Computed values

RuVO4 (P-421m, no. 113)
functional: r²SCAN
formation energy per atom: -1.9 eV/atom

GaVO4 (P-1, no. 2)
functional: r²SCAN
formation energy per atom: -2.3 eV/atom

Ca3Hf2Ge2Mo3O20 (C2/c, no. 15)
functional: HSE06
formation energy per atom: -2.6 eV/atom

Ca7ScAs2 (R-3m, no. 166)
functional: r²SCAN
formation energy per atom: -0.6 eV/atom

SrCaTa2O4N2 (P21)
functional: HSE06
formation energy per atom: -2.5 eV/atom

BeH2 (P42/mnm, no. 136)
functional: r²SCAN
formation energy per atom: 0.1 eV/atom
lab value: BeH2 (amorphous): formation enthalpy -19 kJ/mol

LuTaB4 (P6/mmm, no. 191)
functional: r²SCAN
formation energy per atom: -0.9 eV/atom

CuSbSe (Pmn21, no. 31)
functional: r²SCAN
formation energy per atom: -0.1 eV/atom

TiNb2B (Pmmn)
functional: r²SCAN
formation energy per atom: -0.4 eV/atom

SnP2O7 (P212121, no. 19)
functional: HSE06
formation energy per atom: -2.1 eV/atom

CrB4O6N (P63mc, no. 186)
functional: r2SCAN+U
formation energy per atom: -2.4 eV/atom

Pd4GaTh2O3 (I4/mmm, no. 139)
functional: r²SCAN
formation energy per atom: -2.2 eV/atom